Computed values

According to PBEsol+DMFT, Co2AuCu2In [No. 156] (at 4 GPa) has a highest long-lived on-site d-electron moment in the paramagnetic (PM) phase of 0.691 μ_B, a highest instantaneous on-site magnetic moment of the d electrons of 1.512 μ_B and a ratio of the quasiparticle effective mass to the band mass of 2.261. At the PBEsol+DMFT level, MgPtNiIn [F-43m] (-1% uniaxial strain along [111]) shows a highest long-lived on-site d-electron moment in the paramagnetic (PM) phase of 0.137 μ_B, a highest instantaneous on-site magnetic moment of the d electrons of 0.925 μ_B and a ratio of the quasiparticle effective mass to the band mass of 1.303. According to PBEsol+DMFT, Zr3NiO [No. 63] (+2.25% biaxial strain in the (010) plane) has a highest long-lived on-site d-electron moment in the paramagnetic (PM) phase of 0.039 μ_B, a highest instantaneous on-site magnetic moment of the d electrons of 1.058 μ_B and a ratio of the quasiparticle effective mass to the band mass of 1.057. At the PBEsol+DMFT level, CrPd2 [No. 11] shows a highest long-lived on-site d-electron moment in the paramagnetic (PM) phase of 4.052 μ_B and a highest instantaneous on-site magnetic moment of the d electrons of 4.186 μ_B.